molybdenum trioxide (MoO$_{3}$) (Cc, #9) was studied in r²SCAN, of the electrons alone, where its refractive index equals 2.293 and its birefringence equals 0.275. In experiments on MoO3 (Pnma), the refractive index is 2.3.
tetragonal bismuth cobaltite was studied in r²SCAN+U, where its volume equals 13.2 Å³/atom.
MnPd$_{2}$Cu (Fm$\bar{3}$m, #225) was studied in DFT-r2SCAN, where its spin polarisation of the current equals 32 %, its lowest plasma frequency of any direction equals 5.54 eV, its highest plasma frequency of any direction equals 5.54 eV, its resistivity times mean free path equals 14.9 10⁻¹⁶ Ω m², its resistivity times mean free path, along the best axis equals 14.9 10⁻¹⁶ Ω m² and its resistivity times mean free path, along the worst axis equals 14.9 10⁻¹⁶ Ω m².
LiPd$_{2}$Cu (P4/mmm, #123) was studied in DFT-r2SCAN, where its volume equals 13.1 Å³/atom.
potassium orthovanadate (K$_{3}$VO$_{4}$) (Pmn2$_{1}$, #31) was studied in DFT-r2SCAN, where its mean electron effective mass equals 2.31 m_e.
CaYCd$_{2}$ (Fm$\bar{3}$m, #225) was studied in DFT-r2SCAN, where its net magnetic moment equals 0.00 μB/atom.
BiGeTe (P4/nmm, #129) was studied in DFT-r2SCAN, where its volume equals 29.6 Å³/atom.
Within DFT-PBEsol, bismuth antimonide (BiSb) (Fm$\bar{3}$m, #225) (wavelength: 532, thickness: 10) is found to have a least plasma energy over polarisations of 6.33 eV, a width of the clear window above the lowest plasmon of 0.22 eV, a reflectance at 532 nm of 98 %, a plasmonic quality −ε1/ε2 at 532 nm of 18.59, a lightness L* of 99 and a redness a* of 0.00.
Within DFT-r2SCAN, Pd2Tl (P63/mmc) is found to have a density of 13.21 g/cm³, an energy above competing phases of 45 meV/atom, a cohesive energy of 3.64 eV/atom and a states at Fermi level of 0.32 per eV per atom.
Cs4(N3)3Br (P42/mmc) was studied in DFT-HSE06, where its computed least direct gap equals 5.18 eV.
Within Boltzmann equation in PET-OMat, on a structure that the potential relaxed and DFT didn't, CeThN$_{2}$Te (I4mm, #107) (temperature: 300) is found to have a mean lattice thermal conductivity at 300 K by the Boltzmann equation in a learned potential of 8.22 W/(m K), a lattice thermal conductivity in its best direction at 300 K by the Boltzmann equation in a learned potential of 11.31 W/(m K), a lattice thermal conductivity in its worst direction at 300 K by the Boltzmann equation in a learned potential of 2.04 W/(m K), a ratio of the best direction's lattice thermal conductivity to the worst's at 300 K by the Boltzmann equation in a learned potential of 5.55, a mean lattice thermal conductivity with one isotope of each element at 300 K by the Boltzmann equation in a learned potential of 8.38 W/(m K) and a mean width of the phonons, as a share of their frequency, at 300 K by the Boltzmann equation in a learned potential of 1.3 %.
InPb (R-3m) was studied in DFT-r2SCAN, where its phonon-limited resistivity at 300 K along the best direction in r2SCAN equals 23.60 μΩ cm, its ratio of the highest to the lowest resistivity by direction in r2SCAN equals 1.12, its phonon-limited resistivity at 77 K by Ziman's formula in r2SCAN equals 5.98 μΩ cm, its rise of the phonon-limited resistivity with temperature at 300 K in r2SCAN equals 0.336 % per K, its Drude lifetime of the electrons at 300 K in r2SCAN equals 2.8 fs and its plasma energy in r2SCAN equals 8.41 eV.
Within DFT-r2SCAN, double perovskite Sr$_{2}$CrMoO$_{6}$ (Fm$\bar{3}$m, #225) is found to have a volume of 11.9 Å³/atom.
Within r²SCAN+rVV10, YCu2Si2 (I4/mmm) is found to have a lowest plasma frequency of any direction of 5.03 eV, a highest plasma frequency of any direction of 5.08 eV, a root-mean-square Fermi velocity of 8.03 10⁵ m/s, a resistivity times mean free path of 15.9 10⁻¹⁶ Ω m², a resistivity times mean free path, along the best axis of 14.1 10⁻¹⁶ Ω m² and a resistivity times mean free path, along the worst axis of 16.9 10⁻¹⁶ Ω m².
Within r²SCAN+rVV10, La3AlCl3 (Pm-3m) is found to have a density of 4.27 g/cm³, an energy above competing phases of 24 meV/atom, a cohesive energy of 4.70 eV/atom and a states at Fermi level of 0.22 per eV per atom.
Ag2GeS3 (Cmc21) was studied in a switching path (energies and Berry phases in r²SCAN+rVV10), where its ideal switching field equals 33.8 MV/cm.